First-principles data

When an added V atom in a-Cu50Zr50 (starting positions at the largest voids, after relaxation, mean over sites) is calculated with r2SCAN (remark: a learned potential made the glass), the V magnetic moment at the energy minimum is 1.70 μ_B and the nearest-neighbor distance of V in the relaxed structure is 2.49 angstrom. We ran r2SCAN on a vanadium dopant on a silicon site in Ti5Si3 in P63/mcm, hexagonal and found that its local magnetic moment on V is 0.58 μ_B, its trace of the relaxation volume tensor is 3.0 Å3, its minimum V-Ti distance is 2.60 angstrom and its minimum V-Si distance is 2.80 angstrom.